Au₃Cu₃Sn₂ (space group Amm2, no. 38) / PET-OMat-S (machine-learned potential) / heat of formation -0.02 eV per atom
trirutile-type F₆Li₂Ti, -3% (001) biaxial strain / HSE06 hybrid DFT / calculated energy band gap 6.69 eV
FeCoS2 (space group R-3m) / WC / net magnetic moment μ 0.77 Bohr magnetons per atom
LiNaOS (space group P3m1, no. 156), at a pressure of 10 GPa / DFT (PBE) / relative volume change -19.99 %
AuBi₂ (space group Fm3̄m, no. 225), in the AuIn₂ lattice / SevenNet-0 (machine-learned potential) / c11 145.6 GPa / c12 109.0 GPa / c44 0.17 GPa
Al₆As₃PSb₂ (space group P3m1, no. 156) / DFT (PBE) / a 4.131 Å / c 20.44 Å / mass density 3.635 g/cm3 / average nearest-neighbour interatomic distance 2.497 Å / shortest bond length from Al to its first coordination sphere 2.395 Å / longest Al bond length in the first coordination shell 2.690 Å
BaO₆SnZr₂ (space group P4/mmm, no. 123) / HSE06@PBE / calculated energy band gap 4.29 eV
C₃NbTa₂ (space group P3̄m1, no. 164) / MACE-MPA-0 (machine-learned potential) / heat of formation -0.61 eV per atom
GaSc3O6 (space group R3), +1% biaxial strain in the (0001) plane / SCAN / calculated energy band gap 4.75 eV
NbO₅Ta (space group Pmn2₁, no. 31), +1.5% (001) biaxial strain / HSE06@PBE / calculated minimum vertical band gap 4.823 eV
Sn2SSe3 (space group P3m1) / PBE+D3(BJ) / calculated energy band gap 0.00 eV
Te-I / DFT (PBE) / G_VRH 16.25 GPa / E_VRH 39.53 GPa / c11 32.83 GPa / c12 7.84 GPa / c13 21.84 GPa [experiment: shear modulus = 16 GPa (trigonal), Young's modulus = 41 GPa, C11 = 34.4 GPa (trigonal, single crystal, 298 K), C12 = 9.1 GPa (single crystal), C13 = 25 GPa (trigonal, single crystal)]